Simulation summary

potassium hexafluoropalladate(IV) (Fm-3m, #225) by PBEsol -> computed E_gap 2.18 eV